Simulation summary

When the [Ge(C6H4O2)2(OH)2]²⁻ dianion in the aqueous phase (octahedral, singlet, ligand bound by 4 phenolic O; ligand, in any protonation state: catecholate) is calculated with B3LYP-D4/C-PCM with no outer waters, the highest harmonic wavenumber is 3817 cm-1.
We ran CCSD(T)//ωB97X-D3(BJ) on the ligand redistribution MoHF5(g) + AlH3(g) → MoH2F4(g) + AlH2F(g) (remark: not checked against measurements; a species has a lower, rearranged form) and found that its reaction enthalpy at 298 K is -147.6 kJ/mol.
When a Nb atom occupying a Mg lattice site in magnesium oxide (charge +2, spin 1/2, about D4h symmetry, nucleus: Nb with 6 O at 2.00 to 2.09 Å, part of the defect and with the most spin) is calculated with r²SCAN on HSE06 geometries, the net spin on the atom (in its Voronoi cell) is 0.752 electrons.
When an O atom (bonded to 2 Ga and 1 Zn; 3.01 Å from the defect) at interstitial H (charge -1; as a hydroxyl; nearest metals Zn at 2.6 Å, Ga at 2.6 Å, Zn at 2.7 Å, Zn at 2.8 Å and Ga at 2.9 Å) in amorphous Ga-Zn oxide (Ga:Zn = 1:1) is calculated with LAK on r²SCAN geometries (remark: such values missed their lab check; a learned potential made the glass; metals trap two of the electrons), the quadrupole coupling C_Q of ¹⁷O is 4.88 MHz.